Simulation summary

Within HSE06-D3(BJ)//r2SCAN+rVV10 with a CCSD(T) cluster correction, the reaction AsH3(g) + Cl* → AsH2* + HCl(g) (exchange with a surface group; the two bonds swap partners) at a surface Si atom on chlorine-covered Si(001) with a (2×1) reconstruction (A_cell = 2.36 nm²) (remark: not checked against measurements) is found to have an E(pre-reaction complex) − E(surface) − E(gas-phase reactant) of -0.17 eV, a final-state energy with the by-product desorbed, referenced to the isolated reactants of 0.23 eV and a net energy change for adsorption plus surface reaction, starting from separated reactants and excluding product desorption of 0.43 eV. Within r2SCAN+rVV10, the etch step (*O)2SiF2 + COF2(g) → (*O)SiF3 + *OCOF (COF2 breaking the Si-O back bond; once the site has reacted with 1 HF) on α-cristobalite SiO2(101) surface with a coverage of 4.9 F/nm² (A_cell = 1.63 nm²) (remark: not checked against measurements) is found to have an E_ads = E(surface + reactant) − E(surface) − E(reactant) of -0.30 eV, a product energy relative to the separated reactants of -0.30 eV and a ΔE_rxn (separated reactants → product, best site found) of -0.51 eV. The reaction AlCl3(g) → AlCl2* + Cl* (dissociative adsorption; AlCl2 goes to the C atom and Cl to the Si atom) at an atom of a step's edge and the lower terrace's nearest (bare Si and bare C) on stepped 4H-SiC(000-1) surface with bilayer steps, H-terminated except at the reaction site (in-plane supercell area 2.62 nm²) was studied in r2SCAN+rVV10 (remark: not checked against measurements), where its adsorption energy before reaction, E(adsorbed) − E(separated) equals -3.42 eV. Within RPBE//r2SCAN+rVV10, the reaction SiMe3(NMe2) → SiMe3* + NMe2* (dissociative adsorption) on bare hexagonal La2O3(0001) (in-plane supercell area 1.20 nm²) (remark: not checked against measurements) is found to have an adsorption energy before reaction, E(adsorbed) − E(separated) of 0.39 eV, a reaction energy from separated reactants to product of 0.62 eV and a reaction energy ΔE, separated reactants → product, at the most favorable site found of 0.63 eV. The etch step CF3I(g) → CF3 (on 1 O and 1 Ti) + I (on 1 Ti) (CF3I breaking its C-I bond) on (110)-oriented rutile TiO2 with a bare surface (1.15 nm² slab cell) was studied in r2SCAN+rVV10 (remark: not checked against measurements; sensitive to the slab's thickness), where its E_ads of the reactant prior to reaction (more negative = stronger binding) equals -0.64 eV and its reaction energy relative to the separated reactants equals -2.05 eV. Within HSE06-D3(BJ)//r2SCAN+rVV10, the reaction O-H* + HfCl4 → O-HfCl3* + HCl (first ligand exchange) on Si0.5Ge0.5(100), with OH on each dimer's Si and H on its Ge, on alternate sides of the row (in-plane supercell area 1.22 nm²) (remark: not checked against measurements; one random arrangement of the alloy) is found to have an adsorption energy before reaction, E(adsorbed) − E(separated) of -1.34 eV, an energy change on going from the separated reactants to the separated products of -0.56 eV, an E_rxn with the gaseous product still adsorbed, relative to the separated reactants of -1.00 eV and an energy cost of desorbing the gaseous product from the surface of 0.44 eV. Within ωB97M-V//r2SCAN+rVV10, the reaction Ga(CH3)3(g) + H* → Ga(CH3)2* + CH4(g) (exchange with a surface group; the molecule's C atom bonds to the surface group's H atom, and the rest of the molecule stays on the surface) at a surface P atom on In0.5Ga0.5P(001)-2×2:H (one hydrogen bonded to each dimer, in-plane cell area 1.28 nm²) (remark: not checked against measurements; one random arrangement of the alloy) is found to have an adsorption energy before reaction, E(adsorbed) − E(separated) of -1.00 eV, an energy change on going from the separated reactants to the separated products of -1.01 eV, an E_rxn with the gaseous product still adsorbed, relative to the separated reactants of -1.25 eV and an energy cost of desorbing the gaseous product from the surface of 0.25 eV. The reaction SiCl2(g) + Cl* → SiCl3* (insertion in a surface bond) at a surface Ge atom on Cl-passivated Ge(111) (in-plane supercell area 1.25 nm²) was studied in HSE06-D3(BJ)//r2SCAN+rVV10 with a ωB97M-V cluster correction (remark: not checked against measurements), where its adsorption energy before reaction, E(adsorbed) − E(separated) equals -0.33 eV and its reaction energy from separated reactants to product equals -1.46 eV.